DFT results

Crystal; Space group; System; Functional; Remark; Result
monoclinic ZrO2; P21/c, #14; O vacancy, threefold-coordinated O site, neutral, directionally averaged; r2SCAN + T-matrix and Boltzmann transport; "this method missed its lab check; the change in the bonds probably reaches beyond the atoms calculated; the host's anharmonic force constants fit less well than usual; a lower structure may have been missed; this charge state may not be the stable one"; threshold defect concentration (lowering the lattice thermal conductivity at 300 K by 10%) 9.3e+19 cm⁻³
gas-phase protonolysis Ir(hfac)(CO)2 + HI → IrI(CO)2 + Hhfac; -; Hhfac: hexafluoroacetylacetone (enol), hfac: hexafluoroacetylacetonate; ωB97M-V//ωB97X-D3(BJ); "this method missed its lab check on activation energies; a far lower saddle may exist"; transition-state enthalpy at 298 K (relative to the separated reactants, singlet path, step 1 of 2) 30.8 kJ/mol
bare Ta(110); -; "Cl atom (bonded to 3 Ta of the surface; one of 2 alike) of the adsorbed product of the step SiH2Cl* → SiH2* + Cl* (earlier: SiH2Cl2 dissociates at its bond to Cl), coverage 0.81 per nm²"; r2SCAN ΔSCF on r2SCAN+rVV10 geometries; "not checked against measurements; the product may have lower forms"; "core-level Cl 2p3/2 binding-energy shift (relative to Cl bonded to Si in gaseous SiH2Cl2, after adding the adsorbate-free surface's work function) -1.85 eV; initial-state part of the Cl 2p3/2 shift (relative to Cl bonded to Si in gaseous SiH2Cl2, after adding the adsorbate-free surface's work function) 1.47 eV; final-state (screening) part of the Cl 2p3/2 shift (relative to Cl bonded to Si in gaseous SiH2Cl2, after adding the adsorbate-free surface's work function) -3.32 eV"
interstitial O in amorphous In-Zn oxide (In:Zn = 1:3); -; at a site where it rests at charge 0 as a peroxide ion, with O bonded to Zn at 1.98 Å, Zn at 2.00 Å, and O bonded to Zn at 1.99 Å, In at 2.14 Å, Fermi level at the conduction band minimum, against ½O2; r2SCAN; "a learned potential made the glass; not checked against measurements, and a related check on crystals missed; one site in one model"; formation energy (charge 0) 0.67 eV